Simulation summary

When a silver substitutional on silicon (Ag_Si) in 4H-silicon carbide (4H polytype, charge -2, spin 1/2, on the hexagonal site of Si, about C1 symmetry, nucleus: Si with 4 C at 1.81 to 1.90 Å, 1.81 Å from the atom with the most spin, mean of 2 alike) is calculated with PBEsol on HSE06 geometries, the spin density integrated over the atom's Voronoi cell is 0.005 electrons.

When a tungsten substitutional on hafnium neighboring a calcium substitutional on hafnium (W_Hf–Ca_Hf) in baddeleyite-type hafnium oxide (charge +1, spin 1/2, about C1 symmetry, nucleus: Hf with 7 O at 2.05 to 2.26 Å, 3.78 Å from the atom with the most spin) is calculated with DD-PBE0 on HSE06 geometries (remark: this charge is never the stable one), the spin density integrated over the atom's Voronoi cell is -0.001 electrons.

We ran PBEsol on HSE06 geometries on a cobalt substitutional on hafnium (Co_Hf) in HZO (space group Pc) (polar orthorhombic phase, Hf and Zr in alternate (001) planes, charge +1, spin 1, about C1 symmetry, nucleus: Hf with 7 O at 2.01 to 2.55 Å, 4.09 Å from the atom with the most spin) (remark: a lower, rearranged state exists; the ground state is unsure; another electronic state than HSE06's) and found that its spin density integrated over the atom's Voronoi cell is -0.006 electrons.